First-principles data

* tetragonal lithium gadolinium chloride (LiGdCl4) [No. 88]: r²SCAN with spin–orbit coupling magnetic anisotropy constant 0.091 MJ/m³, magnetic anisotropy energy 0.078 meV per magnetic atom
* LaZr2Fe9 [R-3m]: r²SCAN with spin–orbit coupling magnetic anisotropy constant 0.35 MJ/m³, magnetic anisotropy energy 0.045 meV per magnetic atom
* rhombohedral Y2Ni16Al intermetallic [No. 160]: r²SCAN with spin–orbit coupling magnetic anisotropy constant 0.57 MJ/m³, magnetic anisotropy energy 0.052 meV per magnetic atom, magnetic anisotropy field 4.5 T, magnetic hardness parameter 2.66, bound on the energy product 20 kJ/m³
* orthorhombic cobalt palladium boride (CoPdB) [No. 43]: r²SCAN with spin–orbit coupling magnetic anisotropy constant 0.11 MJ/m³, magnetic anisotropy energy 0.021 meV per magnetic atom, magnetic anisotropy field 1.2 T, magnetic hardness parameter 1.66, bound on the energy product 10 kJ/m³